Simulation summary

formula & system & functional & result \\
\hline
gas-phase reaction Si(CH3)3(OCH3) + HOSiH2OSiH2OH → Si(CH3)3(OSiH2OSiH2OH) + CH3OH & second reactant: a molecular model of a pair of neighbouring silanols; surface modeled: silica & ωB97X-D3(BJ) & H-O Mayer bond order (longer reacting bond in the second reactant) 0.93 \\
gas-phase reaction HfCpCl3 + HOSiH2OSiH2OH → Hf(OSiH2OSiH2OH)CpCl2 + HCl & second reactant: a molecular model of a pair of neighbouring silanols; surface modeled: silica & ωB97X-D3(BJ) & H-O Mayer bond order (longer reacting bond in the second reactant) 0.93 \\
the reactant complex of the gas-phase reaction Hf(CH3O)3Cp + HOSiH2OSiH2OH → Hf(OSiH2OSiH2OH)(CH3O)2Cp + CH3OH & singlet; path: direct proton transfer from the second OH; second reactant: a molecular model of a pair of neighbouring silanols; surface modeled: silica & ωB97X-D3(BJ) & H-O Mayer bond order (shorter bond that the reaction forms) 0.06; H-O distance (longer bond that the reaction forms) 1.90 Å; H-O Mayer bond order (longer bond that the reaction forms) 0.09 \\